Calculated properties

Compound & Case & Functional & Remark & Isotropic component of the ¹⁷⁷Hf hyperfine tensor [MHz] & ¹⁷⁷Hf anisotropic hyperfine parameter b (A∥ = a + 2b) [MHz] \\
\hline
monoclinic HfO2 & F–H defect pair (F_O–H_i), charge +1, spin 1/2, on the O site with 3 Hf at a mean 2.08 Å, about C1 symmetry, nucleus: Hf with 7 O at 2.10 to 2.23 Å and 1 H at 2.34 Å, with the most spin & r2SCAN on HSE06 geometries & hardly checked against measurements for such a metal; this charge is never the stable one; the orbital term is left out, and may be large; the isotropic part lacks core polarization & -11.7 & 5.49 \\